At the MACE-MPA-0 (machine-learned potential) level, Zr3SnO8 (space group I-42m) (remark: doubtful: the cell and its end members may not have kept one structure) shows a ΔH$_{mix}$ relative to ZrO$_{2}$ (P42/nmc) and SnO$_{2}$ (P42/nmc) of -10.37 meV atom⁻¹.
According to r2SCAN, ZrSnO$_{4}$ (space group I4$_{1}$/a) (remark: doubtful: the cell and its end members may not have kept one structure) has a ΔH$_{mix}$ relative to ZrO$_{2}$ (P42/nmc) and SnO$_{2}$ (P42/nmc) of -20.60 meV atom⁻¹.